Within r2SCAN+rVV10, Ba<sub>2</sub>OsO<sub>4</sub> (space group I4/mmm, #139) is found to have an E<sub>f</sub> of -2.3 eV/atom.

Within r2SCAN+rVV10, LiScZrTe<sub>4</sub> (space group P3m1, #156) is found to have an E<sub>f</sub> of -1.2 eV/atom.

Within HSE06+D3, CsAs<sub>4</sub>O<sub>6</sub>Cl (space group P6/mmm, #191) is found to have an E<sub>f</sub> of -1.4 eV/atom.

BaDyCuTe3 (space group Cmcm) was studied in r2SCAN+rVV10, where its E<sub>f</sub> equals -1.5 eV/atom.

LiRhBi (space group Pnma) was studied in r2SCAN+rVV10, where its E<sub>f</sub> equals -0.3 eV/atom.

multilayer Ti<sub>2</sub>CO<sub>2</sub> MXene was studied in r2SCAN+rVV10, where its E<sub>f</sub> equals -2.3 eV/atom.

Hg<sub>4</sub>OF<sub>6</sub> (space group P6<sub>3</sub>mc, #186) was studied in r²SCAN, where its E<sub>f</sub> equals -1.4 eV/atom.

Within r2SCAN+rVV10, BaSrScAlPo<sub>5</sub> (space group Cmc2<sub>1</sub>, #36) is found to have an E<sub>f</sub> of -1.2 eV/atom.

Within r²SCAN, Ba<sub>2</sub>GaSbO<sub>6</sub> (space group Fm-3m, #225) is found to have an E<sub>f</sub> of -2.4 eV/atom.

Within optB86b-vdW, Li<sub>3</sub>OCl (space group P4/nmm, #129) is found to have an E<sub>f</sub> of -1.8 eV/atom.

LaWN<sub>3</sub> (space group Pna2<sub>1</sub>, #33) was studied in r2SCAN+rVV10, where its E<sub>f</sub> equals -1.3 eV/atom.

Within r²SCAN, MgIr<sub>5</sub>In<sub>2</sub>B<sub>2</sub> (space group P4/mbm, #127) is found to have an E<sub>f</sub> of -0.3 eV/atom.

Within r2SCAN+rVV10, La<sub>4</sub>Bi (space group I4/m, #87) is found to have an E<sub>f</sub> of -0.4 eV/atom.

CaBeZnAs<sub>2</sub> (space group P2/m, #10) was studied in r2SCAN+rVV10, where its E<sub>f</sub> equals -0.8 eV/atom.

Experiment gives Na2CO3 (C2/m) a formation enthalpy of -1131 kJ/mol (298 K). Within r²SCAN, Na2CO3 (space group C2/m) is found to have an E<sub>f</sub> of -1.9 eV/atom.

As measured, YH2 (Fm-3m) has a formation enthalpy of -226 kJ/mol (from hydrogen-saturated metal and H2 gas, van't Hoff plot). Within GGA-PBE, delta-YH<sub>2</sub> (space group Fm-3m, #225) is found to have an E<sub>f</sub> of -0.7 eV/atom.

YMoC (space group C2/m, #12) was studied in r²SCAN, where its E<sub>f</sub> equals -0.2 eV/atom.

BaIr<sub>2</sub>SiP (space group I4mm, #107) was studied in r²SCAN, where its E<sub>f</sub> equals -1.0 eV/atom.

Within r²SCAN, RbAlMo2O8 (space group C2/m) is found to have an E<sub>f</sub> of -2.4 eV/atom.

Within r2SCAN+U, BaBiCoO4 (space group P21/c) is found to have an E<sub>f</sub> of -1.8 eV/atom.

Ho<sub>2</sub>LuNi<sub>2</sub> (space group C2/m, #12) was studied in r²SCAN, where its E<sub>f</sub> equals -0.4 eV/atom.

Within r²SCAN, CdGa<sub>5</sub>Te<sub>6</sub> (space group Cm, #8) is found to have an E<sub>f</sub> of -0.4 eV/atom.

Within r2SCAN+D4, AuThN (space group R-3m) is found to have an E<sub>f</sub> of -1.4 eV/atom.

Sc<sub>4</sub>Pd<sub>3</sub> (space group I4/mmm, #139) was studied in r²SCAN, where its E<sub>f</sub> equals -0.8 eV/atom.